As measured, LaMg (Pm-3m) has a formation enthalpy of -24.3 kJ/mol (298 K). At the r2SCAN meta-GGA level, B2 LaMg in Pm-3m, #221 shows an E_f of -0.12 eV/atom.
Experimentally, Ni2B (I4/mcm) has a formation enthalpy of -63.8 kJ/mol, or -0.22 eV/atom (tetragonal, 298 K). According to vdW-DF2, Ni2B in I4/mcm, #140 has an E_f of -0.09 eV/atom.